{"compound": "HfNbCN", "space_group": "P4/mmm", "system": "P substituting for C, 25% P", "method": "BLYP", "density of states within about 0.4 eV of the Fermi level [states/eV per atom]": 0.299}
{"compound": "Ge2Sb2Te5", "space_group": "Cm", "system": "(010) surface, 6.0 Å film", "method": "WC", "electron affinity [eV]": 3.76}
{"compound": "Ti-Rh compound Ti3Rh5", "space_group": "Pbam, #55", "method": "PBEsol", "remark": "doubtful: the average over energy may be far from the value at the Fermi level itself, and can even change the other way", "density of states within about 0.4 eV of the Fermi level [states/eV per atom]": 0.541}
{"compound": "Al3AsSb2", "space_group": "P3m1, #156", "method": "HSE06", "calculated widest gap near the Fermi level [eV]": 0.955, "calculated gap between filled and empty levels [eV]": 0.955}
{"compound": "Zr2N", "space_group": "P42/mnm", "method": "AM05", "density of states within about 0.4 eV of the Fermi level [states/eV per atom]": 0.503}
{"compound": "Sn3S5Se", "system": "sheet", "method": "PBE", "remark": "doubtful", "electron affinity [eV]": 5.30}
{"compound": "zinc-blende MgSe", "space_group": "F-43m", "system": "(110) surface, 6.3 Å film", "method": "PBE", "ionization energy [eV]": 5.90}
{"compound": "Ni-Bi compound NiBi2", "space_group": "C2/m, #12", "system": "(001) slab, 10.9 Å film", "method": "LDA", "remark": "doubtful: it includes the strain energy of another functional's geometry", "surface energy [J/m2]": 0.50}
{"compound": "zinc-blende InP", "space_group": "F-43m", "system": "(110) surface, 4.2 Å film", "experiment": "ionisation energy = 5.69 eV (zincblende, (110) face, 300 K, photoemission)", "method": "LDA", "ionization energy [eV]": 5.42}
{"compound": "TiCrSe2", "space_group": "P-3m1", "system": "(11-20) surface, 7.1 Å film", "method": "PBEsol", "density of states at the Fermi level [states/eV per atom]": 0.530, "spin polarisation near the Fermi level [%]": -16.39, "largest spin moment on one atom [μB]": 3.313}
{"compound": "HInO2", "space_group": "Pmn21, #31", "system": "(100) slab, 6.7 Å film", "method": "PBE0@PBE", "electron affinity [eV]": 4.31}
{"compound": "GeSb2Se4", "space_group": "R-3m, #166", "method": "PET-OMAD-S (machine-learned potential)", "remark": "doubtful: it relaxed to a cell whose proportions differ from the given one's by over 8%; without LO-TO splitting", "highest zone-center phonon frequency [cm-1]": 223}
{"compound": "Mg3Sb2", "space_group": "P-3m1", "system": "In substituting for Mg (6-fold site), under -1.5% of biaxial strain in the (0001) plane, 1 in 27", "method": "PBEsol+D3", "calculated gap between filled and empty levels [eV]": 0.000}
{"compound": "Al4P3Sb", "space_group": "Cm", "method": "PBEsol0", "calculated band gap [eV]": 1.94}
{"compound": "Ba2Pd4BiAs3", "space_group": "I4mm", "method": "rVV10", "remark": "doubtful: it includes the strain energy of another functional's geometry", "energy of mixing from BaPd2As2 and BaPd2Bi2 in the P4/mmm structure [meV/atom]": 20.19}
{"compound": "BiRuO3", "space_group": "R3c", "system": "Sn substituting for Bi, 1 in 6", "method": "PBE", "remark": "doubtful: it includes the strain energy of another functional's geometry", "substitution energy [eV]": -0.32}
{"compound": "AlSi2TaO8", "space_group": "I-4m2", "system": "neutral Si vacancy (site 2 of 2), 24-atom cell", "method": "HSE06@PBE", "calculated widest gap near the Fermi level [eV]": 2.833, "calculated gap between filled and empty levels [eV]": 2.424, "net spin moment of the cell [μB]": 2, "largest spin moment on one atom [μB]": 0.646}
{"compound": "CuGaTe2 (copper gallium ditelluride)", "space_group": "R-3m, #166", "experiment": "CuGaTe2 (I-42d): formation enthalpy = -168.2 kJ/mol", "method": "RPBE", "remark": "doubtful: it includes the strain energy of another functional's geometry", "formation energy [eV/atom]": -0.07}
{"compound": "Cu6In3Al2GaO12", "space_group": "P-31m", "method": "PBE", "density [g/cm³]": 5.795, "mean distance to the nearest neighbour [Å]": 1.923, "lattice constant a [Å]": 5.434, "lattice constant c [Å]": 11.67, "mean distance from Ga to its 6 nearest neighbours [Å]": 2.089, "mean distance from Al to its 6 nearest neighbours [Å]": 2.007}
{"compound": "indium gallium aluminum antimonide InGa4AlSb6", "space_group": "P3m1, #156", "system": "neutral Al-on-Ga antisite defect (site 3 of 4), 36-atom cell", "method": "PBE", "mean outward shift of the defect site's first shell of neighbours [Å]": 0.003, "largest shift of a host atom [Å]": 0.005}
{"compound": "Sr4Mg2P3Cl3", "space_group": "C2/m", "method": "PBEsol", "density [g/cm³]": 2.975, "mean distance to the nearest neighbour [Å]": 2.663, "lattice constant a [Å]": 17.59, "lattice constant b [Å]": 4.168, "lattice constant c [Å]": 9.411, "β of the conventional cell [°]": 104.5}
{"compound": "Sn2Ge3Si3", "space_group": "Cm, #8", "system": "As substitutional on Si (next to 2 Ge, 1 Si and 1 Sn), 8.33% As", "method": "PBE", "calculated gap between filled and empty levels [eV]": 0.000}
{"compound": "alpha-cristobalite silicon dioxide", "space_group": "P41212, #92", "system": "neutral H interstitial defect, 24-atom cell", "method": "PBE", "net spin moment of the cell [μB]": 1, "largest spin moment on one atom [μB]": 0.262}
{"compound": "Mo3ReS5Te3", "space_group": "Cm", "system": "sheet, 1 layer", "method": "PBE+D3(BJ)", "formation energy [eV/atom]": -0.46}
{"compound": "CdSnMoO6", "space_group": "P312", "system": "(11-20) surface, 8.0 Å film", "method": "PET-OMat-S (machine-learned potential)", "surface energy [J/m2]": 0.90}
{"compound": "tungsten molybdenum nitride WMoN2", "space_group": "P63/mmc, #194", "method": "LDA", "density of states within about 0.4 eV of the Fermi level [states/eV per atom]": 0.422}
{"compound": "GeCSi6", "space_group": "Cm, #8", "method": "r2SCAN", "density [g/cm³]": 2.906, "mean distance to the nearest neighbour [Å]": 2.147, "lattice constant a [Å]": 12.85, "lattice constant b [Å]": 3.662, "lattice constant c [Å]": 6.180, "β of the conventional cell [°]": 95.68}
{"compound": "CoNiGeSi", "space_group": "Pmn21, #31", "system": "(010) slab, 10.6 Å film", "method": "PBE", "mean distance to the nearest neighbour [Å]": 2.325, "distance between the film's outermost nuclei [Å]": 9.887, "shortest distance between two atoms [Å]": 2.276}
{"compound": "potassium lithium niobium oxide KLi4NbO5", "space_group": "P-1, #2", "system": "W substitutional on Nb, 1 in 4", "method": "PBEsol", "remark": "doubtful", "largest spin moment on one atom [μB]": 0.349}
{"compound": "barium strontium fluoride BaSrF4", "space_group": "R-3m, #166", "method": "PBE", "lattice constant a [Å]": 4.297, "lattice constant c [Å]": 20.99}
{"compound": "Al2Ga4P3As3", "space_group": "P1, #1", "method": "PBEsol+D3", "remark": "doubtful: it includes the strain energy of another functional's geometry", "formation energy [eV/atom]": -0.39}
{"compound": "CaCu5-type lanthanum pentanickel", "space_group": "P6/mmm, #191", "method": "WC", "density of states within about 0.4 eV of the Fermi level [states/eV per atom]": 1.128, "spin polarisation near the Fermi level [%]": -31.76, "largest spin moment on one atom [μB]": 0.357}